Calculations on Na5AgO4F2 in C2/m (no spin) with DFT-r2SCAN yield a mass density of 3.57 g/cm^3, an atomisation energy per atom of 3.23 eV atom⁻¹ and a total DOS at the Fermi energy of 1.705 per eV per atom.
With r2SCAN+U+rVV10, we obtain for iron monoxide (FeO) in No. 15 a mass density of 5.86 g/cm^3 and an energy relative to competing phases of 2 meV per atom. As measured, FeO (cubic, Fm-3m) has a density of 5700 kg/m³ (298 K).
With DFT-r2SCAN, we obtain for ZnAlAsSe in No. 160 a mass density of 4.49 g/cm^3, an energy relative to competing phases of 1 meV per atom and an atomisation energy per atom of 3.35 eV atom⁻¹.
Calculations on YTa3C4 in Cmmm with DFT-r2SCAN yield a mass density of 11.74 g/cm^3, an energy relative to competing phases of 35 meV per atom, an atomisation energy per atom of 7.92 eV atom⁻¹ and a total DOS at the Fermi energy of 0.27 per eV per atom.
Calculations on Zr5N4 in No. 87 with DFT-r2SCAN yield a mass density of 7.02 g/cm^3, an energy relative to competing phases of 5 meV per atom, an atomisation energy per atom of 7.04 eV atom⁻¹ and a total DOS at the Fermi energy of 0.51 per eV per atom.
Calculations on SrAg10Al2 in No. 129 with DFT-r2SCAN yield a mass density of 8.34 g/cm^3, an energy relative to competing phases of -7 meV per atom, an atomisation energy per atom of 3.04 eV atom⁻¹ and a total DOS at the Fermi energy of 0.31 per eV per atom.
Calculations on C2H6SeSCl2 in P21 with r2SCAN+rVV10 yield a mass density of 2.13 g/cm^3, an energy relative to competing phases of 45 meV per atom and an atomisation energy per atom of 3.42 eV atom⁻¹.
With DFT-r2SCAN, we obtain for ZrTaN3 in No. 62 a mass density of 9.72 g/cm^3 and an atomisation energy per atom of 7.07 eV atom⁻¹.
With DFT-r2SCAN, we obtain for YNi4Cu8 in I4/mmm a mass density of 8.54 g/cm^3, an energy relative to competing phases of 35 meV per atom, an atomisation energy per atom of 4.24 eV atom⁻¹ and a total DOS at the Fermi energy of 0.48 per eV per atom.
Calculations on Pb2PtO4 in No. 55 with r2SCAN+rVV10 yield a mass density of 10.15 g/cm^3, an energy relative to competing phases of 14 meV per atom and an atomisation energy per atom of 4.44 eV atom⁻¹.
Calculations on BaPd2Sn in No. 59 with r2SCAN+rVV10 yield a mass density of 7.66 g/cm^3, an energy relative to competing phases of -17 meV per atom, an atomisation energy per atom of 4.40 eV atom⁻¹ and a total DOS at the Fermi energy of 0.64 per eV per atom.
Calculations on ScMn2B2 in I4/mmm with DFT-r2SCAN yield a mass density of 5.33 g/cm^3, an energy relative to competing phases of 53 meV per atom, an atomisation energy per atom of 5.06 eV atom⁻¹ and a total DOS at the Fermi energy of 0.39 per eV per atom.
With r2SCAN+rVV10, we obtain for cubic antiperovskite Ca3PN a mass density of 2.67 g/cm^3, an energy relative to competing phases of 26 meV per atom and an atomisation energy per atom of 4.25 eV atom⁻¹.
With DFT-r2SCAN, we obtain for Al2PN in No. 122 a mass density of 2.80 g/cm^3 and an atomisation energy per atom of 4.83 eV atom⁻¹.
With DFT-r2SCAN, we obtain for NiCuAl in Cmcm a mass density of 7.04 g/cm^3, an energy relative to competing phases of 35 meV per atom and a total DOS at the Fermi energy of 0.26 per eV per atom.
Calculations on Cd2Si2AsP3 in No. 5 with DFT-r2SCAN yield a mass density of 4.26 g/cm^3, an energy relative to competing phases of 3 meV per atom and an atomisation energy per atom of 3.33 eV atom⁻¹.
Calculations on Ti3FeAs2 in No. 11 with DFT-r2SCAN yield a mass density of 6.42 g/cm^3, an energy relative to competing phases of 42 meV per atom, an atomisation energy per atom of 4.88 eV atom⁻¹ and a total DOS at the Fermi energy of 0.51 per eV per atom.
With r2SCAN+U, we obtain for CuMnO2 in No. 12 a mass density of 5.39 g/cm^3 and an energy relative to competing phases of -27 meV per atom. When CuMnO2 (C2/m) is measured, the density is 5.3 g/cm³ (crednerite).
Calculations on Ni2SbTe in No. 187 with DFT-r2SCAN yield a mass density of 8.59 g/cm^3, an energy relative to competing phases of 42 meV per atom, an atomisation energy per atom of 3.71 eV atom⁻¹ and a total DOS at the Fermi energy of 0.59 per eV per atom.
Calculations on BaCaPt8B2 in P6/mmm with DFT-r2SCAN yield a mass density of 14.56 g/cm^3, an energy relative to competing phases of -25 meV per atom, an atomisation energy per atom of 5.86 eV atom⁻¹ and a total DOS at the Fermi energy of 0.43 per eV per atom.
Calculations on SmNiO3 in Pnma with DFT-r2SCAN yield a mass density of 7.88 g/cm^3, an energy relative to competing phases of -90 meV per atom and a total DOS at the Fermi energy of 0.11 per eV per atom.
With r2SCAN+U, we obtain for Na2MgGeO4 in P2/c a mass density of 4.21 g/cm^3.
Calculations on La4Sn3 in No. 220 with r2SCAN+rVV10 yield a mass density of 6.43 g/cm^3, an energy relative to competing phases of -20 meV per atom, an atomisation energy per atom of 4.81 eV atom⁻¹ and a total DOS at the Fermi energy of 0.05 per eV per atom.
Calculations on Mn2ZrF8·6H2O in No. 15 with r2SCAN+U+rVV10 yield a mass density of 2.93 g/cm^3 and an energy relative to competing phases of -7 meV per atom.
With DFT-r2SCAN, we obtain for Hg2ZnS3 in No. 36 a mass density of 6.59 g/cm^3, an energy relative to competing phases of 27 meV per atom and an atomisation energy per atom of 2.34 eV atom⁻¹.
With DFT-r2SCAN, we obtain for Ag2MgGeO4 in Pc a mass density of 5.67 g/cm^3, an energy relative to competing phases of 39 meV per atom and an atomisation energy per atom of 4.32 eV atom⁻¹.
Calculations on Sr4Hf3O10 in No. 139 with DFT-r2SCAN yield a mass density of 7.06 g/cm^3, an energy relative to competing phases of 29 meV per atom and an atomisation energy per atom of 6.77 eV atom⁻¹.
Calculations on Fe3CoGa in No. 166 with DFT-r2SCAN yield a mass density of 8.33 g/cm^3, an energy relative to competing phases of 38 meV per atom, an atomisation energy per atom of 4.45 eV atom⁻¹ and a total DOS at the Fermi energy of 0.58 per eV per atom.
Calculations on BaZrTe3 in No. 62 with r2SCAN+rVV10 yield a mass density of 6.06 g/cm^3, an energy relative to competing phases of -2 meV per atom and an atomisation energy per atom of 4.63 eV atom⁻¹.
With DFT-r2SCAN, we obtain for Ti3Rh2In3 in No. 189 a mass density of 8.19 g/cm^3, an energy relative to competing phases of -5 meV per atom, an atomisation energy per atom of 4.57 eV atom⁻¹ and a total DOS at the Fermi energy of 0.40 per eV per atom.
Calculations on cadmium diarsenide (CdAs2) in No. 98 with r2SCAN+rVV10 yield a mass density of 5.83 g/cm^3, an energy relative to competing phases of -25 meV per atom and an atomisation energy per atom of 2.62 eV atom⁻¹. As measured, CdAs2 (I4122) has a density of 5.88 g/cm³ (tetragonal).
Calculations on Tm3Zr in No. 11 with DFT-r2SCAN yield a mass density of 8.74 g/cm^3, an energy relative to competing phases of 41 meV per atom and a total DOS at the Fermi energy of 0.86 per eV per atom.